First-principles data

the aqueous cleavage of the Al-O bond of Al(OH)2(H2O)-OSi(OH)3 (a cluster model of a silicate of Al) by HF2⁻ with NH4⁺, 3 further explicit waters, etchant at 1 mol/L, its parts already together, a path on which the metal first binds the new group by LC-ωPBE-D3(BJ)/SMD//B3LYP-D4 (remark: this method missed its lab check; the metal has fewer neighbors than in many solids, so may react far more easily than its film; the metal may hold too few waters; ωB97M-V's barriers on metals are below measured ones; forms with a further bridge, which can be much lower, were left out) => ΔG‡ at 25 °C (maximum rise in G from the reactants or any prior minimum) 54.8 kJ mol⁻¹, log10 of the reaction rate per bond in 1/s from the Eyring equation at 25 °C with the preassociated etchant complex at 1 M 3.2
InGaZnO4 (amorphous), O atom (bonded to 1 In, 1 Ga and 2 Zn; 3.55 Å from the defect) at interstitial H (charge -1; as H on metal; nearest metals Ga at 1.6 Å, Ga at 2.6 Å, In at 2.7 Å, Zn at 2.9 Å and Ga at 3.0 Å) by LAK on r²SCAN geometries (remark: such values missed their lab check; a learned potential made the glass; usually not the lowest form at this charge) => ¹⁷O NMR quadrupolar coupling parameter C_Q 3.50 MHz